Mn2Ga2S5 (space group P-3m1) by r2SCAN+rVV10 => electron mass m* in the basal (ab) plane 0.22 m_0, electron effective mass along the c axis 0.52 m_0